| Crystal | Symmetry | Case | Functional | Remark | Conduction-band effective mass [m₀] |
|---|---|---|---|---|---|
| Ge2N2O | Cmc21 | +2% uniaxial strain along [010], other dimensions held | LDA | - | 0.34 |
| As2O3 | R3m | -1% uniaxial strain along [1-100] | r2SCAN+D3(BJ) | doubtful | 1.25 |